{"compound": "the aqueous cleavage of the Nb-O bond of NbO(OH)2-ONbO(OH)2 (a cluster model of Nb2O5) by HCl", "system": "3 further explicit waters, etchant at 1 mol/L, its parts already together, a path on which the metal first binds the new group", "method": "LC-ωPBE-D3(BJ)/SMD//B3LYP-D4", "remark": "this method missed its lab check; the metal has fewer neighbors than in many solids, so may react far more easily than its film; the metal may hold too few waters; ωB97M-V's barriers on metals are below measured ones; forms with a further bridge, which can be much lower, were left out", "Gibbs energy barrier at 25 °C (largest rise from the reactants or any minimum reached first) [kJ/mol]": 33.9, "log10 of the Eyring rate per bond in s⁻¹ (25 °C, 1 mol/L of preassociated etchant)": 6.8}
{"compound": "clean Ir(111)", "system": "band of the antisymmetric C-H stretch of CH3 bonded to Pt (4 modes per cell) at the reacting site after the step Pt(MeCp)Me3 → Pt(MeCp)Me2* + Me*, cell area 1.0 nm²", "method": "r2SCAN+rVV10", "remark": "other bonds also changed, which the equation doesn't show; the product may have lower forms", "mean length of the stretching bonds [Å]": 1.092, "Cartesian force constant between the bond's two atoms (along the bond) [eV/Å²]": 30.5}
{"compound": "Si(001)-(2×1) surface terminated with hydrogen except at the reaction site", "system": "band of the symmetric Ge-H stretch of GeH2 bonded to two Ge (one mode per cell) at the reacting site after the step Ge2H6(g) → Ge2H5* + H* (at the two atoms of one dimer (bare Si and bare Ge)), cell area 2.4 nm²", "method": "rev-vdW-DF2", "remark": "the product may have lower forms", "mean length of the stretching bonds [Å]": 1.547}
{"compound": "SiO₂(101) (α-cristobalite, single SiOH: 4.9 nm⁻²)", "system": "surface O atom (bonded to H and Si, and to Ga of the adsorbate; donating an H bond to O; level with the adsorbate-free surface's top heavy atom) beside intact adsorbed Ga2Cl6, 0.61 nm⁻² coverage", "method": "r2SCAN ΔSCF on r2SCAN+rVV10 geometries", "remark": "its lab check passed, but had no case like this; partly dissociated, with a bond stretched by over 18%", "core-level O 1s binding energy (from the vacuum level of the adsorbate-free surface, calibrated to one measured line) [eV]": 540.01, "core-level O 1s binding-energy shift (relative to the substrate's own line) [eV]": 2.04, "initial-state part of the O 1s shift (relative to the substrate's own line) [eV]": 2.06, "final-state (screening) part of the O 1s shift (relative to the substrate's own line) [eV]": -0.02}